Simulation summary

| formula | space group | system | functional | result |
|---|---|---|---|---|
| TaMo5N9 | Cm | (20-1) surface | r2SCAN | specific surface energy 2.1 J m⁻² |
| CaSnF6 | P-31c | - | rev-vdW-DF2 | heat of formation -3.1 eV atom⁻¹ |
| PdBi₁₀O₉Br₁₀ | P4̄ | - | r²SCAN+rVV10 | heat of formation -1.1 eV atom⁻¹ |
| Ti₂CaO₅ | Cmcm | - | r2SCAN | heat of formation -3.4 eV atom⁻¹ |
| RbNa6Zn8InF24 | R3 | - | r²SCAN+rVV10 | V/N 12 Å³ per atom |
| Pt₉Ru₃Mg₄ | Pm3̄m | - | r2SCAN | shear modulus 86 GPa; Young modulus 226 GPa |
| Mo2OsAs7 | I4/mmm | - | r²SCAN+rVV10 | V/N 17 Å³ per atom |
| Ti2Ru4SnGe | P4/mmm | - | r2SCAN | V/N 15 Å³ per atom |
| GaLiGeSiN₄ | Pc | - | r2SCAN | magnetic moment 0.0 μB/atom |
| Ni3Al2Ge | P4/mmm | (110) surface, no spin | r2SCAN | electron work function 4.7 eV |
| ordered Mg₀.₈Cd₀.₂S | I4̄ | - | an optimally tuned hybrid (PBE-based, with a spin-orbit correction) | computed Eg^dir − Eg (optimally tuned hybrid) 0.00 eV |
| CdSiN2 | Pna21 | - | QSGW with the vertex | quasiparticle band gap from QSGW including vertex corrections 3.47 eV; minimum direct band gap from QSGW with vertex corrections 4.06 eV |